crystal & space group & case & method & remark & result \\
\hline
rocksaline WMgN2 & - & - & MS2 & - & calculated band gap 1.20 eV \\
monoclinic ZnHg2Cd3Te6 & No. 8 & -1.5% isotropic strain within the (001) plane & r²SCAN & - & E_strain 3.598 meV per atom; direction-averaged in-plane stress σip (positive for tension) -1.061 GPa \\
rhombohedral ScAuO2 & No. 166 & in the AgScO2 lattice & HSE & - & bulk modulus K 143 GPa \\
orthorhombic Hf3Si & No. 63 & - & BEEF-vdW & - & electronic DOS in a window of about ±0.2 eV centered on the Fermi energy 0.607 states/eV per atom \\
monoclinic Y4PSe2Te & No. 10 & - & WC & - & electronic DOS in a window of about ±0.2 eV centered on the Fermi energy 0.383 states/eV per atom \\
monoclinic SnF4 & No. 15 & - & mTASK & - & calculated direct band gap 5.569 eV \\
monoclinic C5H5NO3S & No. 14 & at 1.5 GPa & rVV10 & doubtful & reciprocal of the direction-averaged inverse hole effective mass 8.138 m_0 \\
orthorhombic C4H16Cl6N2Pt & No. 71 & [100] axis strained by -2.4%, remaining dimensions unchanged & GW (G0W0 from r2SCAN) & - & calculated direct band gap 4.955 eV \\